Computed values

Compound & Space group & System & Functional & Remark & Result \\
\hline
Al₂NiPt & P4/mmm & under uniaxial strain of +0.8% in the [001] direction & r²SCAN & - & lowest zone-center optical phonon frequency (negative if imaginary) 105.1 cm⁻¹ \\
GeSe₃Sr₂ & P-3m1 & - & PBEsol & without LO-TO splitting & ω_max(Γ) 184 cm⁻¹ \\
Rb2CaThO4 & P2/m & +2.4% biaxial strain in the (010) plane & HSE06 & - & calculated E_gap 4.43 eV \\
CaPbO2S & P4mm & - & LDA & - & DOS within ~0.2 eV of EF 0.206 states/eV per atom \\
ordered W₂Si₀.₂₅Ge₀.₇₅ & P422 & - & MACE-MPA-0 (machine-learned potential) & - & Voigt–Reuss–Hill shear modulus 98.73 GPa; polycrystalline Young's modulus (Hill) 269.9 GPa; c11 488.9 GPa; c12 301.3 GPa; c13 259.7 GPa; c33 439.1 GPa \\
Hg₂Mg₄S₃Te₃ & P1 & - & PBEsol & - & max. Γ phonon freq. (computed cell) 350.5 cm⁻¹; ΔH_mix relative to Mg₂HgTe₃ (Cc) and Mg₂HgS₃ (Cc) 43.39 meV/atom \\
AgAlSe₂ & P3m1 & - & PBEsol & without LO-TO splitting & ω_max(Γ) 360 cm⁻¹ \\
AlCu₃O₆Y₂ & C2/m & - & PBEsol & - & average volume per atom 13.2 Å³/atom \\